PBE0-D3(BJ)//ωB97X-D3(BJ) run on the product complex of the gas-phase ligand exchange Rh(CH2CHCH2)3 + Si2H6 → RhH(CH2CHCH2)2 + CH2CHCH2SiH2SiH3, singlet (remark: not checked against measurements) finished: 298 K enthalpy referenced to the isolated reactants = -30.2 kJ mol⁻¹
ωB97M-V//ωB97X-D3(BJ) run on the gas-phase ion-pair formation e⁻ + GaMe(NEt2) → Ga(NEt2)⁺ + CH3⁻ + e⁻ (remark: not checked against measurements) finished: minimum energy thermochemically required for the reaction at 0 K = 8.20 eV
HSE06 run on zinc-blende InP, Ga atom occupying a P lattice site, net spin 2 μB at charge +2 and 3 μB at charge +1 (remark: one charge is never the lowest (negative U); the same atoms are lower as another defect; the spin is unsure; such energies were too low in their lab check) finished: vertical luminescence energy for conduction-band electron capture, initial defect charge +2 = 0.63 eV, vertical valence-band-to-defect transition energy, initial charge +2 = 0.72 eV
HSE06 on r2SCAN geometries run on amorphous InGaZnO4 (cooled at 270 K/ps), Zn atom (bonded to 4 O; 3.41 Å from the defect) at interstitial H (charge +1; as a hydroxyl; nearest metals Ga at 2.4 Å, Zn at 2.5 Å, Zn at 2.6 Å, In at 2.9 Å and Zn at 2.9 Å) (remark: such values missed their lab check; a learned potential made the glass; includes a lasting rearrangement of the glass) finished: electric quadrupole interaction constant C_Q(⁶⁷Zn) = -14.8 MHz
harmonic transition-state theory on RPBE//rev-vdW-DF2 run on the reaction Mo(C6H6)2* → Mo(C6H6)* + C6H6* on Si-terminated tetragonal MoSi2(112) (remark: the path may rise further; only an estimate, as no saddle converged) finished: log10(k_rev/s⁻¹) at 300 °C, per site at unit coverages = -26.8, log10 of the reactive uptake coefficient per gas-surface collision at T = 300 °C = -23.0
r2SCAN ΔSCF on r2SCAN+rVV10 geometries run on bare Ru(0001), surface Ru atom (bonded to H and 9 Ru, and to C of the adsorbate; 0.1 Å above the adsorbate-free surface's top heavy atom) beside the adsorbed product of the step OMe* → H2C=O* + H* (earlier: OMe is adsorbed alone), coverage 0.99 per nm² (remark: the product may have lower forms) finished: binding energy Eb of the ruthenium 3d5/2 level with respect to the Fermi energy after calibration to one experimental line = 279.67 eV, Ru 3d5/2 core-level shift with respect to the substrate line = -0.33 eV, initial-state contribution to the Ru 3d5/2 core-level shift relative to the substrate peak = -0.35 eV, Ru 3d5/2 core-level shift from the substrate line (final-state part only) = 0.02 eV
rev-vdW-DF2 run on the reaction Rh(CH2CHCH2)2* + H* → Rh(CH2CHCH2)* + CH3CHCH2* on Si-terminated MnP-type RhSi(011) (axes b < a < c) (remark: this method missed its lab check; the saddle is only one stage's, and another may be higher; DFT didn't follow the whole path) finished: activation barrier with respect to the separately adsorbed reactants = 0.87 eV
r2SCAN-D4//ωB97X-D3(BJ) run on gas-phase dissociative electron attachment e⁻ + PO(OMe) → PO⁻ + OCH3 (remark: not checked against measurements) finished: minimum energy thermochemically required for the reaction at 0 K = 2.80 eV
r²SCAN run on amorphous In-Ga oxide (In:Ga = 1:2), In atom (neighbours O at 2.06, 2.11, 2.14, 2.16 and 2.22 Å; nearest metal In at 2.95 Å; 2.22 Å from the defect) at an O vacancy (charge +1; the missing O was bonded to 2 In and 2 Ga; nearest metals Ga at 1.8 Å, In at 2.1 Å, In at 2.2 Å, Ga at 2.5 Å and Ga at 3.8 Å) (remark: not checked against measurements; a learned potential made the glass; this method's Ga and In couplings were 30 to 70% too small in two measured radicals; the isotropic part lacks core polarization; this form is never the stable one in HSE06) finished: isotropic hyperfine constant A_iso of ¹¹⁵In = 101 MHz, ¹¹⁵In hyperfine coupling tensor principal component (smallest in magnitude) = 91.0 MHz, intermediate-magnitude principal value of the ¹¹⁵In hyperfine tensor = 92.0 MHz, largest-magnitude principal value of the ¹¹⁵In hyperfine tensor = 120 MHz
transition-state theory on HSE06-D3(BJ)//r2SCAN+rVV10 run on Si(111) with a full layer of H, one on each top Si atom, etch step (*Si)GeH2Cl + HF(g) + H2O(g) → *SiH + GeH2ClF(g) + H2O(g) (HF breaking the last Ge-Si back bond, with H2O as the proton's relay), 1.15 nm² cell (remark: r2SCAN+rVV10 missed its lab check on barriers) finished: log10 k (k in s⁻¹) at 25 °C, starting from the adsorbed state = -20.7, log10 k (k in s⁻¹) at 250 °C, starting from the adsorbed state = -7.2, log10 k (k in s⁻¹) at 600 °C, starting from the adsorbed state = -0.1
HSE06 ΔSCF on r2SCAN geometries run on amorphous Ga2O3, O atom (neighbours Ga at 1.88 Å (which has 5 O), Ga at 1.91 Å (5 O), Ga at 1.99 Å (5 O)), defect-free, quenched sample 1 (remark: not checked against measurements; a learned potential made the glass) finished: O 1s core-level binding energy shift relative to the O average in the defect-free film = -0.91 eV
r2SCAN-D4//ωB97X-D3(BJ) run on gas-phase oxidative addition of HCl to PtCl2(CO)2 to form PtHCl3(CO)2 (remark: the same calculation in ωB97M-V missed its lab check on transition metals' reaction enthalpies) finished: enthalpy of reaction at 298 K = 115.2 kJ mol⁻¹